First-principles data

InAl₂N₃ (Cc, No. 9), neutral N vacancy (site 2 of 3), simulation box of 36 atoms by r²SCAN+D4 => cell spin magnetic moment 1 Bohr magnetons, max. atomic spin moment ms 0.049 Bohr magnetons
MnBiVO₅ (P1, No. 1), Cu atom occupying a Mn lattice site, substituted fraction x = 1/4 by r²SCAN => cell spin magnetic moment 4 Bohr magnetons, max. atomic spin moment ms 4.209 Bohr magnetons
ordered In₀.₇₅Al₀.₂₅P₀.₆₂₅Sb₀.₃₇₅ (Pm, No. 6), neutral In vacancy (site 6 of 6), simulation box of 32 atoms by AM05 (remark: doubtful: the moment doesn't fit the electron count, so bands are partly filled on this k-mesh) => cell spin magnetic moment 0.780 Bohr magnetons, max. atomic spin moment ms 0.105 Bohr magnetons
Ti4CrCN4 (C2/m), neutral Ti vacancy (next to 1 C and 5 N), 30-atom cell by HSEsol (remark: not the ground state) => cell spin magnetic moment 6.58 Bohr magnetons, max. atomic spin moment ms 2.476 Bohr magnetons
RuAl₂ (I4/mmm, No. 139), Ta atom occupying a Ru lattice site, substituted fraction x = 1/9 by r²SCAN+rVV10 (remark: doubtful: the moment doesn't fit the electron count, so bands are partly filled on this k-mesh) => cell spin magnetic moment 2.703 Bohr magnetons, max. atomic spin moment ms 0.992 Bohr magnetons
BaLaNiRuO₆ (I4̄, No. 82), Fe atom occupying a Ru lattice site, substituted fraction x = 1/4 by BEEF-vdW => cell spin magnetic moment 19.91 Bohr magnetons, max. atomic spin moment ms 2.635 Bohr magnetons
Ni2SiO4 (Fd-3m), Se substituting for Ni, 1 in 8 by GGA-PBEsol => cell spin magnetic moment 14 Bohr magnetons, max. atomic spin moment ms 1.585 Bohr magnetons
ordered K₀.₂Na₀.₈I (Immm, No. 71), neutral I vacancy (site 2 of 3), simulation box of 30 atoms by r²SCAN => cell spin magnetic moment 1 Bohr magnetons, max. atomic spin moment ms 0.031 Bohr magnetons
AcZn2PN4 (I-42m), neutral N vacancy, 32-atom cell by GGA-PBEsol (remark: doubtful: the moment doesn't fit the electron count, so bands are partly filled on this k-mesh) => cell spin magnetic moment 0.574 Bohr magnetons, max. atomic spin moment ms 0.027 Bohr magnetons
wolframite-type indium orthovanadate, Cu atom occupying an In lattice site, substituted fraction x = 1/4 by r²SCAN+rVV10 => cell spin magnetic moment 2 Bohr magnetons, max. atomic spin moment ms 0.954 Bohr magnetons
Sr₃Al₃Ge₂SbO₁₄ (P321, No. 150), Ag atom occupying a Sr lattice site, substituted fraction x = 1/6 by HLE17 => cell spin magnetic moment 1.009 Bohr magnetons, max. atomic spin moment ms 0.269 Bohr magnetons
Ba₃InS₄Cl (I4/mcm, No. 140), neutral Ba vacancy (10-fold site), simulation box of 36 atoms by TASK => cell spin magnetic moment 2 Bohr magnetons, max. atomic spin moment ms 0.104 Bohr magnetons
kyanite (Al₂SiO₅), Ru atom occupying an Al lattice site (site 1 of 4), substituted fraction x = 1/8 by GGA-PBEsol => cell spin magnetic moment 1 Bohr magnetons, max. atomic spin moment ms 0.658 Bohr magnetons
dimagnesium silicate (Mg₂SiO₄) (Cmc2₁, No. 36), Mn atom occupying a Mg lattice site (6-fold site), substituted fraction x = 1/12 by r²SCAN => cell spin magnetic moment 5 Bohr magnetons, max. atomic spin moment ms 4.208 Bohr magnetons
BaIn2Te4 (I422), neutral Te-on-In antisite, 28-atom cell by GGA-PBEsol (remark: doubtful: the moment doesn't fit the electron count, so bands are partly filled on this k-mesh) => cell spin magnetic moment 0.611 Bohr magnetons, max. atomic spin moment ms 0.134 Bohr magnetons
CsSrSbBr₆ (P312, No. 149), neutral Sb on the Br site, simulation box of 27 atoms by LAK => cell spin magnetic moment 2 Bohr magnetons, max. atomic spin moment ms 0.678 Bohr magnetons